Calculated properties

pristine Rh(111), surface Rh atom (bonded to 9 Rh, and to I of the adsorbate; 0.1 Å above the adsorbate-free surface's top heavy atom; one of 7 alike) beside intact adsorbed TiI4, adsorbate coverage of 1.01 per nm²; PBEsol ΔSCF on r2SCAN+rVV10 geometries (remark: its lab check passed, but had no case like this; partly dissociated, with a bond stretched by over 18%; at best metastable, as a reacted form is lower); core-level Rh 3d5/2 binding energy (from the Fermi level, calibrated to one measured line): 306.85 eV; core-level Rh 3d5/2 binding-energy shift (relative to the substrate's own line): -0.37 eV
a Ga dangling bond (backed by three As) near the interface of Al2O3 on In0.5Ga0.5As(110), 1.2 Å into the In0.5Ga0.5As from interface 1, the upper (110) face of In0.5Ga0.5As against Al2O3, total charge +1, reaction: Ga-H + H on an anion → bare Ga + H2; HISS + transition-state theory with a kT/h prefactor (remark: one path at one site in one model; an end point may not be fully relaxed; not checked against measurements); log10 of the zero-point-corrected forward rate per second (at 125 °C): -3.9; log10 of the zero-point-corrected forward rate per second (at 400 °C): 3.2
indium mononitride, nitrogen vacancies, in the q = +3 charge state; HSE06 (partly with r2SCAN force constants) + T-matrix (remark: not checked against measurements; the defect's scattering is probably a little low; a charged defect's resonance can depend on the cell's size; a lower structure may have been missed; this charge state may not be the stable one); lowest resonant phonon-scattering frequency (sharp or broad, from the scattering phase shifts): 1.9 THz
interstitial O near a-SiO2 on a-InGaZnO4, model 2, 4.0 Å into the amorphous InGaZnO4 from interface 2, bonded to 2 In + 1 Zn at charge +1, bonded to 2 In + 1 Zn at charge -2, Fermi level at the VBM of amorphous InGaZnO4, against O2 molecules; HISS (remark: one site in one model; the defect moves or rebonds away from this site; not converged with the cell's size; its depth differs with its charge; not checked against measurements); formation energy (charge -1): 3.22 eV
pristine Ir(111), ordered monolayer of the sulfonic acid C4H10O3S (R-SO3H → RSO3* + ½ H2, R = butyl), 4.49 molecules per square nanometre, with 2 in the computational cell; rev-vdW-DF2 (remark: not checked against measurements); work function of the uncoated surface: 5.79 eV
amorphous In-Ga mixed oxide with a molar In-to-Ga ratio of 2:1, O atom (of a hydroxyl; neighbours Ga at 1.86 Å (which has 5 O), In at 2.16 Å (5 O); H at 1.026 Å; 1.03 Å from the defect) at interstitial H (charge +1; as a hydroxyl; nearest metals In at 2.3 Å, Ga at 2.4 Å, Ga at 2.7 Å, In at 3.0 Å and In at 3.2 Å); r2SCAN with a full core hole (remark: such values missed their lab check; a learned potential made the glass); shift of the onset of the O K-edge absorption (relative to the same atom without the defect): 1.82 eV; shift of the centroid of the O K-edge absorption (relative to the same atom without the defect): 1.14 eV
amorphous In-Ga oxide (In:Ga = 1:1), Ga atom (bonded to 4 O; 2.62 Å from the defect) at interstitial H (charge -1; as a hydroxyl; nearest metals Ga at 2.3 Å, Ga at 2.5 Å, In at 2.6 Å, Ga at 2.6 Å and In at 2.9 Å); LAK on r2SCAN geometries (remark: such values missed their lab check; a learned potential made the glass; metals trap two of the electrons, and in HSE06 such forms are almost never as stable as charge +1; includes a lasting rearrangement of the glass); quadrupole coupling C_Q of ⁷¹Ga: -15.3 MHz
the gas-phase reaction Al(iPr-amd)(CH3)2 → Al(CH3CH(CH2)NC(CH3)NCH(CH3)CH3)(CH3) + CH4, iPr-amd: N,N'-diisopropylacetamidinate; PBE0-D3(BJ) (remark: the same calculation in ωB97M-V missed its lab check on main-group barriers); activation entropy at 298 K and 1 bar (one step): -13 J/(mol K)
AlN, layered hexagonal, buckling suppressed by constraint, cation-site dopants Zn (16.7%) and Ti (16.7%), epitaxially strained to the (0001) plane of the wurtzite phase at +1% biaxial strain, single Al32Zn8Ti8N48 SQS; r2SCAN+rVV10; mean Bader charge of Al: 2.52 e; mean Bader charge of Zn: 1.14 e; mean Bader charge of Ti: 2.04 e; mean Bader charge of N: -2.21 e
first intermediate in the aqueous cleavage of the Ge-N bond of Ge(OH)3-NHGeH3 (a cluster model of germanium oxynitride) by H2O2 (keeping its O-O bond), 3 further explicit waters, etchant at 1 mol/L, associative path; at this point: adduct; B3LYP-D4/C-PCM; Ge-N distance (bond to the leaving group): 2.049 Å
the gas-phase dissociative electron attachment e⁻ + SbCl2(OtBu) → SbCl(OtBu) + Cl⁻; CCSD(T)//ωB97X-D3(BJ) (remark: not checked against measurements); thermochemical threshold energy at 0 K: -0.01 eV
S_O near the interface of monolayer MoS2 capped with amorphous SiO2, a-SiO2 side, 2.5 Å from interface 2, site with 2 Si nearest neighbors; HISS (remark: one site in one model; shallow levels aren't counted); stable charge across the gap of monolayer MoS2: 0.00 e
Ta5N6 (P63/mcm), Mg on Ta's site, the lowest of the inequivalent sites; RPBE on r2SCAN geometries (remark: not checked against measurements); solution energy (against bulk Mg and bulk Ta): -1.24 eV
Al(C2H5)2F···Zn(C2H5)F product complex formed by gas-phase ligand exchange between Al(C2H5)F2 and Zn(C2H5)2, singlet spin state; PBE0-D3(BJ)//ωB97X-D3(BJ) (remark: not checked against measurements); enthalpy at 298 K relative to the separated reactants: -93.6 kJ/mol
Si2H6/C54-TiSi2(111) (Si termination, I precoverage 5.9 nm⁻²), slab cell with a surface area of 1.36 nm²; r2SCAN+rVV10//rev-vdW-DF2 (remark: the layer has a lower arrangement that the search missed; a rough estimate, and no saddle); energy to press the molecule through the layer, relative to the gas: 0.31 eV
gaseous fluoromethane (CH3F), C atom (bonded to 3 H and F), single molecule in vacuum; all-electron r2SCAN ΔSCF on r2SCAN+rVV10 geometries; core-level C 1s binding-energy shift (relative to C bonded to 4 H in gaseous CH4): 2.72 eV
amorphous In-Zn mixed oxide with a molar In-to-Zn ratio of 2:1, O atom (neighbours Zn at 1.97 Å (which has 4 O), In at 2.11 Å (4 O), In at 2.17 Å (6 O); 2.33 Å from the defect) at an O vacancy (charge +2; the missing O was bonded to 3 In and 1 Zn; nearest metals In at 2.1 Å, In at 2.2 Å, Zn at 2.3 Å, In at 2.7 Å and Zn at 3.2 Å), spectrum broadened by 1 eV, photon energies calibrated using the experimental ZnO peak; LAK with a full core hole on r2SCAN geometries (remark: such values missed their lab check; a learned potential made the glass; includes a lasting rearrangement of the glass); onset of the O K-edge absorption (where the cross-section reaches 0.25 Mb): 530.91 eV; centroid of the O K-edge absorption (over 528 to 548 eV): 537.92 eV; peak energy of the O K-edge absorption (1st of 5 peaks): 532.7 eV; peak energy of the O K-edge absorption (2nd of 5 peaks): 536.1 eV; peak energy of the O K-edge absorption (3rd of 5 peaks): 537.6 eV; peak energy of the O K-edge absorption (4th of 5 peaks): 540.1 eV
monoclinic hafnium(IV) oxide (P2_1/c), S on the O site paired with S on the O site, charge 0, on the O site with 3 Hf at 2.04 to 2.14 Å, atom: S with 6 Hf at 2.42 to 3.24 Å, 7 O at 2.64 to 2.92 Å and 1 S at 2.92 Å, part of the defect; r2SCAN ΔSCF (remark: such values missed their lab check, which had only other elements); core-level S 2p binding-energy shift (relative to S on O's site at charge 0): -0.10 eV; initial-state part of the S 2p shift (relative to S on O's site at charge 0): 0.01 eV; final-state (screening) part of the S 2p shift (relative to S on O's site at charge 0): -0.11 eV
clean wurtzite ZnO(10-10) surface, ligand transfer O* + SOF2 → O-SOF* + F*, which hands F to a top Zn atom (originally bonded to 3 O), 1.34 nm² slab cell; r2SCAN+rVV10 (remark: not checked against measurements); adsorption energy before reaction (negative if bound): -0.96 eV; reaction energy (from the separated reactants to the product): -2.21 eV
the aqueous cleavage of the Si-N bond of SiCl(OH)2-NHSiH3 (a cluster model of nitride with leftover Cl) by HF with H3PO4, 3 further explicit waters, etchant at 1 mol/L, its parts already together, associative path; ωB97M-V/C-PCM//B3LYP-D4 (remark: this method missed its lab check; in ωB97M-V/SMD it lies below a neighboring minimum, so is no barrier from that side); Gibbs energy of the first transition state relative to the separated reactants (Si-O forms and H transfer, 25 °C): 44.0 kJ/mol; Gibbs energy of the second transition state relative to the separated reactants (H transfer, 25 °C): 48.2 kJ/mol
MgZnO2 (Pmc21) with 6.25% of the Zn sites occupied by Nb (1.3×10²¹ cm⁻³), atomically ordered alloy, neutral dopants on a regular lattice, r2SCAN cell of the dopant-free crystal; r2SCAN (remark: not checked against measurements); change from spin-orbit coupling in the Fermi level's depth in the band (undoped host with as many electrons in rigid bands): 0.000 eV
S-substitutional In in freestanding ML 1T-SnS2; r2SCAN+rVV10 (remark: the same atoms are lower as another defect; a lower bound, as the guest's own compounds aren't counted; not checked against measurements); formation energy when neutral (Sn-rich, with In from solid In): 1.58 eV; formation energy when neutral (S-rich, with In from solid In): 2.27 eV
cubic ordered Mg0.25Zn0.75Se (P-43m), Pd on the Mg site, chemically ordered alloy; DD-RSH-CAM; zero phonon line (hole capture at charge -1): 1.74 eV; relaxation energy (hole capture at charge -1): 0.34 eV; mean phonon energy (hole capture at charge -1): 21 meV; lower bound on the Huang Rhys factor (hole capture at charge -1): 16.6; classical barrier to nonradiative capture (hole capture at charge -1): 1.40 eV; emission peak if radiative (hole capture at charge -1): 1.39 eV
a shorted capacitor of tetragonal (P4mm) KNbO3 (001) between Au(001) electrodes, 16 cation planes thick, ending in NbO2 below and KO above, fcc Au strained to fit the film, abrupt single-domain model, polarized toward the top interface, planes counted from the interface that the polarization points away from; r2SCAN+rVV10 (remark: not checked against measurements); density of states at the Fermi level in cation plane 7: 1.3e-05 per eV per cation; density of states at the Fermi level in cation plane 8: 5.6e-08 per eV per cation; density of states at the Fermi level in cation plane 9: 7.2e-06 per eV per cation; density of states at the Fermi level in cation plane 10: 3.2e-08 per eV per cation; density of states at the Fermi level in cation plane 11: 8.5e-05 per eV per cation; density of states at the Fermi level in cation plane 12: 3.9e-07 per eV per cation